Calculated properties

(2×1)-reconstructed Si0.5Ge0.5(100) surface with each dimer atom terminated by one chlorine atom, etch step (*Ge)SiCl3 → *GeCl + SiCl2(g) (SiCl2 leaving; once the site has reacted with 2 HCl), initial-state bond distances at the Si site: 2.03, 2.03 and 2.04 Å to Cl, 2.43 Å to Ge, with two of these bonds (2.03, 2.43 Å) breaking, surface cell of 1.22 nm² | r²SCAN+rVV10 (remark: this method missed its lab check on barriers; includes the strain of a crowded layer; one random arrangement of the alloy) | Ea 1.96 eV
a-SiO2 slab with 4.1 surface OH per nm², reaction O-H* + Si2H6 → O-SiH3* + SiH4, surface cell area 1.45 nm² | HSE06-D3(BJ)//r²SCAN+rVV10 (remark: r2SCAN+rVV10 missed its lab check on barriers; a higher saddle may lie on the way; an unconfirmed saddle; one patch of a glass that a learned potential made; the slab has a lower form) | activation barrier from the adsorbed state 1.91 eV | apparent activation energy relative to the separated reactants 1.25 eV
amorphous Si3N4 with 4.3 NH2 and 4.3 NH per nm², reaction RuO4 → RuO4* (in which the surface's Si-N bond parts), 1.16 nm² cell | optB88-vdW//r²SCAN+rVV10 (remark: r2SCAN+rVV10 missed its lab check on barriers; an electron probably moves on adsorption; an unconfirmed saddle; its edge-sharing tetrahedra may be unusually reactive; its electronic state is in doubt; one patch of a glass that a learned potential made; the slab has a lower form) | activation barrier from the adsorbed state 1.08 eV
amorphous Al2O3, reaction Al-O + H2S → Al-SH + H-O of one molecule with one Al-O bond, at one 1.75 Å bond picked as typical, with the attacked Al bonded to 4 O, and the leaving O to 3 Al at angles of 123° and 132° to the bond | r²SCAN on r²SCAN+rVV10 geometries (remark: barely checked against measurements; a learned potential made the glass; other bonds change too; probably about 0.2 eV too low, to judge by coupled cluster on molecules; the search is unsure in glasses with a metal; includes the molecule's move from another atom, where it may react more easily; the attacked bond doesn't fully break) | reaction barrier measured from the molecule's most stable state beside the bond 1.89 eV